First-principles data

Task: estimate the PBEsol on r2SCAN+rVV10 geometries result for a perovskite CaTiO3/CaHfO3 (111) superlattice (P21/c structure, 1/1 cation layers per period, no external stress, a ≤ b ≤ c in pseudocubic notation) (remark: not checked against measurements).
Answer: ⟨Z*aa⟩ of Ca 2.39 e, mean Ca BEC along b 2.45 e, Born effective charge along c averaged over all Ca ions 2.45 e, ⟨Z*aa⟩ of Hf 6.15 e, mean Hf BEC along b 6.17 e and Born effective charge along c averaged over all Hf ions 6.17 e

Q: What does PBEsol on r2SCAN+rVV10 geometries give for perovskite BaZrO3 with 1 substitutional Ca_Zr and 1 V_O in 8 formula units (cell relaxed to zero stress, most favorable configuration found, in space group Pm, pseudocubic coordinate system with a ≤ b ≤ c) (remark: not checked against measurements)?
A: The ⟨Z*aa⟩ of Ca is 2.16 e, the mean Ca BEC along b is 3.04 e, the Born effective charge along c averaged over all Ca ions is 3.05 e, the ⟨Z*aa⟩ of O is -2.77 e, the mean O BEC along b is -2.82 e and the Born effective charge along c averaged over all O ions is -2.84 e.